{"formula": "AlAsRu", "sg": "P4/nmm", "xc": "r2SCAN+SOC", "ΔHf [eV per atom]": -0.39}